Calculated properties

formula; symmetry; functional; remark; VRH shear modulus G [GPa]; polycrystalline Young's modulus (Hill) [GPa]; elastic modulus C11 [GPa]; elastic modulus C12 [GPa]; elastic modulus C13 [GPa]; elastic modulus C33 [GPa]
GaAlBi2; P-4m2; PBEsol; doubtful; 19.20; 50.11; 69.89; 25.39; 33.37; 61.34